According to PW6B95-D3(BJ)//ωB97X-D3(BJ), gaseous Mo(CH2CHCH2)Cp(CO) has a singlet–triplet gap (ET − ES) of 19.9 kJ mol⁻¹.
At the PW6B95-D3(BJ)//ωB97X-D3(BJ) level, gaseous Ni(dmap)2 (dmap: 1-dimethylamino-2-propoxide) shows a singlet–triplet gap (ET − ES) of 12.9 kJ mol⁻¹.
At the PW6B95-D3(BJ)//ωB97X-D3(BJ) level, gaseous Ni(C2H5)Cp shows a singlet–triplet gap (ET − ES) of 7.5 kJ mol⁻¹.